| compound | space group | system | functional | thermopower at 600 K for a doping level of 1e+18 cm⁻³ [μV/K] | thermopower at 600 K for a doping level of 1e+19 cm⁻³ [μV/K] | thermopower at 600 K for a doping level of 1e+20 cm⁻³ [μV/K] | thermopower at 600 K for a doping level of 1e+21 cm⁻³ [μV/K] |
|---|---|---|---|---|---|---|---|
| orthorhombic MgHg2Se3 | Imm2 | free holes | HSE06 + SOC | 606 | 410 | 229 | 92 |